First-principles data

When the band of the antisymmetric Si-H stretch of SiH3 bonded to O (one mode per cell) at the reacting site after the step Hf-O-H* + SiH3(NiPr2) → Hf-O-SiH3* + HNiPr2 (earlier: HfCl4 binds at O-H and loses Cl as HCl, then H2O replaces the grafted group's Cl with OH, releasing HCl (three times)) on SiO2(101) (α-cristobalite, 4.9 single silanols/nm²) (1.6 nm² cell) is calculated with PBEsol (remark: such values missed their lab check in r2SCAN+rVV10; the product may have lower forms), the harmonic wavenumber is 2141 cm-1.

We ran r2SCAN+rVV10 on the band of the Ge-H stretch of GeH bonded to three Si (one mode per cell) at the reacting site after the step SiH4(g) → SiH3* + H* (at neighbouring atoms of two dimers in one row (bare Ge and bare Ge)) on clean Si(001)-2×1 (2.4 nm² cell) (remark: the product may have lower forms) and found that its harmonic wavenumber is 2059 cm-1, its anharmonic wavenumber (Morse estimate) is 1979 cm-1 and its harmonic wavenumber with D in place of H is 1466 cm-1.